First-principles data

Q: What does PBEsol give for Cl at the Cu(111)/TaN(0001) coincidence interface with N-terminated WC-type TaN (one solute atom per 0.66 nm², with TaN strained -0.6% and -0.6% to fit a 4:3 surface-cell match at 30° rotation) (remark: the same calculation in r2SCAN missed its lab check; an idealized interface, with no sites tried inside the TaN; the fracture surfaces are metastable)?
A: The Rice-Wang change in cleavage work per impurity atom (negative when embrittling), impurity left on the Cu side of the cleaved interface is -3.37 eV.